First-principles data

At the PBE0-D3(BJ)//ωB97X-D3(BJ) level, the gas-phase dissociation CoOI → CoO + I (remark: not checked against measurements) shows a dissociation energy at 0 K of 2.93 eV. At the ωB97X-D3(BJ) level, gaseous AsH2(vinyl) (name: vinylarsine) shows a center–ligand internuclear distance R(As–H) of 1.520 Å, a center–ligand internuclear distance R(As–C) of 1.942 Å, a C–As–H valence angle of 96 degrees and a θ(H–As–H) of 92 degrees. At the r2SCAN ΔSCF on r2SCAN+rVV10 geometries level, a surface Co atom (bonded to 7 Si, and to C of the adsorbate; 0.3 Å below the adsorbate-free surface's top heavy atom) beside intact adsorbed W(CO)6 on uncovered (111) face of CoSi2 with a terminal silicon–cobalt–silicon trilayer (surface coverage 0.91 nm⁻²) (remark: its lab check passed, but had no case like this; partly dissociated, with a bond stretched by over 18%; its calibration, in a metal, may not carry over; at best metastable, as a reacted form is lower) shows a Co 2p3/2 core-level binding energy (CLBE, Fermi-level reference, aligned to one measured peak) of 779.07 eV. At the RPBE-D3//r2SCAN+rVV10 level, adsorption system of COS on hydroxylated Al2O3(0001) (α phase), 15.3 bridging OH nm^-2 (molecularly adsorbed at 0.73 per nm²) (remark: not checked against measurements) shows an adsorption energy (negative if bound) of -0.35 eV. According to PBE0-D3(BJ)//ωB97X-D3(BJ), the gas-phase dissociative electron attachment e⁻ + Zr(SiMe3)Cl3 → Zr(SiMe3)Cl2⁻ + Cl (remark: not checked against measurements) has a reaction threshold energy from thermochemistry at 0 K of 3.66 eV. According to r2SCAN+rVV10, a C atom (in C5H9O2; bonded to 3 H and C; one of 3 alike) of reacted tBuCOOH (split into C5H9O2 (on Hf) and H (on O)) on hydroxylated monoclinic HfO2(-111) surface (2.3 terminal OH/nm², 2.3 bridging OH/nm²) (surface coverage 0.76 nm⁻²) (remark: other products may be lower) has a C-H bond distance of 1.09 Å, a d_C-C of 1.54 Å and a height h above the top non-H atom of the adsorbate-free slab of 2.2 Å. According to HSE06-D3(BJ)//r2SCAN+rVV10, an inhibitor layer of octylphosphonic acid (bound by OctPO3H2 + NH2* → PC8H18O3* + NH3) on amorphous Si3N4 with 4.3 NH2 and 4.3 NH per nm² (1.16 nm² cell) (remark: r2SCAN+rVV10 missed its lab check on layers' densities and losses; one patch of a glass that a learned potential made; the slab has a lower form) has a ΔE per molecule added, θ = 0 → 0.9 nm⁻² of -2.02 eV, a ΔE per molecule added, θ = 0.9 → 1.7 nm⁻² of -2.40 eV, a ΔE per molecule added, θ = 1.7 → 2.6 nm⁻² of -1.72 eV, a ΔE per molecule added, θ = 2.6 → 3.4 nm⁻² of -1.17 eV and a ΔE per molecule added, θ = 3.4 → 4.3 nm⁻² of -1.58 eV. At the RPBE + transition-state theory with a kT/h prefactor level, a •N≡Ga3 center near the SiO2 interface with polar GaN surfaces (0.8 Å into the GaN from interface 2, the N face, (000-1), of GaN against SiO2, total charge 0, reaction: N-H → bare N + H on a nearby anion) (remark: one path at one site in one model; not checked against measurements) shows a log10 of the ZPE-corrected forward rate constant in s⁻¹ at 125 °C of -1.1 and a log10 of the ZPE-corrected forward rate constant in s⁻¹ at 400 °C of 4.8. At the r2SCAN+rVV10 level, the etch step (*O)3SiF + HF(g) + H2O(g) → (*O)2SiF2 + *OH + H2O(g) (HF breaking the Si-O back bond, with H2O as the proton's relay) on hydroxylated low-cristobalite SiO2(101) with 4.9 non-geminal silanols per nm² (1.63 nm² supercell) (remark: not checked against measurements) shows a coadsorption energy of the two molecules before reaction (negative = bound) of -1.33 eV, a net reaction energy including product desorption, relative to the separated reactants of 0.08 eV, a ΔE (separated reactants → separated products, best site) of -0.47 eV and an E(adsorbed products) − E(separated reactants) of -0.47 eV. At the r2SCAN level, an In atom (bonded to 6 O; 2.66 Å from the defect) at interstitial H (charge +1; as a hydroxyl; nearest metals Zn at 2.3 Å, Zn at 2.3 Å, Zn at 2.5 Å, In at 2.6 Å and In at 2.7 Å) in a-InGaZnO (In:Ga:Zn = 3:1:2) (remark: not checked against measurements; a learned potential made the glass; without the cell's charged background, about 0.2 eV higher per unit of positive charge; with the core hole its sign may differ) shows a ΔEB(In 1s, initial state) with respect to the pristine-film In average of -0.18 eV and an In 1s BE shift (initial state only, same atom, defective minus pristine) of 0.07 eV. According to CCSD(T) with measured sublimation enthalpies and rev-vdW-DF2's formation energy of the solid, the reaction 1/2 [RhCl(PF3)2]2(g) + 4/3 Al(CH3)3(g) → RhAl(s) + 1/3 AlCl3(g) + 2 PF3(g) + 4 CH3(g) has a ΔHr at 298 K of 4.51 eV. At the r2SCAN+rVV10 level, a C atom (in C2H6ClSi; bonded to 3 H and Si; one of 2 alike) of reacted SiMe2Cl2 (split into C2H6ClSi (on O and Ru) and Cl (on Ru)) on Ru(0001)-(2×2) with 0.25 ML of O in hcp sites (surface coverage 0.99 nm⁻²) (remark: other products may be lower) shows a C-H bond distance of 1.09 Å, a C-Si bond distance of 1.84 Å and a height h above the top non-H atom of the adsorbate-free slab of 2.9 Å. At the LDA level, polar orthorhombic (Pca21) Hf0.5Zr0.5O2 with Ca on 6.25% of the cation sites and compensating vacancies on 3.12% of the O sites (stress-free, one quasi-random Hf15Zr15Ca2O62 cell, uniform polarization reversal with the polar and spacer layers swapping roles) (remark: not checked against measurements) shows a barrier height for polarization switching of 52.0 meV per formula unit, an energy of the switched state referenced to the as-built state, dopants staying on the same sites of 47.3 meV per formula unit and a switched charge density along c divided by two (Ps) of 46.7 μC cm⁻². At the a mean-field microkinetic model on r2SCAN+rVV10//rev-vdW-DF2 (worse than guessing on published processes) level, thermal ALD of RuSi on Ru/Si-terminated CsCl-type RuSi(110) from Ru(chd)(CO)3, then SiH2Cl2 (doses: 10 Pa for 2 s then 100 Pa for 10 s, with 5 s purges, chd: 1,3-cyclohexadiene) (remark: this model missed its lab check; growth from the precursor alone may be false; the model has no sink for the precursor's carbon, so any that stays limits growth; some by-products' volatility is assumed; no growth of RuSi, with solid SiC favoured; that may be false, as this functional puts deposition too far uphill) shows a net growth per cycle (GPC) of Ru at 200 °C of 0.00 atoms/nm², a net growth per cycle (GPC) of Si at 200 °C of 0.00 atoms/nm², a net growth per cycle (GPC) of Ru at 300 °C of 0.00 atoms/nm² and a net growth per cycle (GPC) of Si at 300 °C of 0.00 atoms/nm². At the r2SCAN level, Ni2TaGa in Fm-3m (r2SCAN structure) (remark: the lattice has imaginary phonons at 295 K in one or more functionals) shows a product of bulk resistivity and electron mean free path, ρ₀λ, for constant mean free path of 12.3 ×10⁻¹⁶ Ω m². According to rev-vdW-DF2, the bond scission of adsorbed SiH2Cl that gives SiHCl* and H* on iridium (111) (remark: the saddle is mainly another motion than the bond's breaking) has a length of the breaking Si-H bond in the transition state of 1.51 Å, an imaginary frequency of the transition state (magnitude, rigid slab) of 125 cm-1, a net adsorbate charge at the transition state from Bader analysis of 0.48 e and a ZPE correction to the forward barrier of -0.02 eV.